Bi3 Ga1 S6 in Cmc2₁ by r²SCAN+rVV10 => formation energy -0.51 eV/atom
Ca1 O60 Ti24 Zn11 in Imm2 by r2SCAN => formation energy -2.84 eV/atom
Mg1 N1 Ti3 in Pm-3m by r2SCAN => formation energy -0.78 eV/atom
CaTm2Ge4O12 in Cmme by HSE06 => formation energy -2.49 eV/atom
Mg2 S1 Se1 in P-4m2 by r²SCAN+rVV10 => formation energy -1.54 eV/atom
LiBC₄N₄ (lithium tetracyanoborate) in P-43m by r²SCAN+rVV10 => formation energy -0.02 eV/atom
Hf1 N1 Ti4 in C2/c by r2SCAN => formation energy -0.69 eV/atom
As4 Li7 V1 in P4₂/nmc by r2SCAN => formation energy -0.77 eV/atom
rock salt vanadium monohydride in Fm-3m by r2SCAN => formation energy -0.20 eV/atom
Gd2 Ir2 Mg1 in P4/mbm by r2SCAN => formation energy -0.63 eV/atom
ε-silver vanadium oxide in C2/m by r2SCAN => formation energy -2.12 eV/atom
Bi1 Li1 O2 in P4/nmm by rev-vdW-DF2 => formation energy -1.56 eV/atom
Ca₃As₂ (calcium arsenide) in R-3c by r2SCAN => formation energy -1.33 eV/atom
Ag1 Cu7 in Pmmm by r2SCAN => formation energy 0.05 eV/atom
Co1 Ge1 Sc1 in P-62m by r2SCAN => formation energy -0.67 eV/atom
Mn2 Nb1 Ni9 in P4/mmm by r2SCAN => formation energy -0.21 eV/atom
Se1 Te1 in P1 by r2SCAN => formation energy -0.01 eV/atom
Sb1 Sc3 Se2 in P-3m1 by r2SCAN => formation energy -1.57 eV/atom
Ag4 La1 Mg1 in Cmmm by r2SCAN => formation energy -0.23 eV/atom
Bi24 Pt1 Sb7 Se48 in Cm by r²SCAN+rVV10 => formation energy -0.36 eV/atom
Li1 O2 Tl3 in C2/m by vdW-DF-cx => formation energy -0.82 eV/atom
kesterite Ag₂CdSnS₄ by HSE06 => formation energy -0.46 eV/atom; vs measured: Ag2CdSnS4 (phase not stated): formation enthalpy = -383.3 kJ/mol, or -0.4966 eV/atom (298 K)
LiSrYS3 in Pnma by r2SCAN => formation energy -2.22 eV/atom
Cr3S4-type FeTi₂S₄ by r2SCAN => formation energy -1.33 eV/atom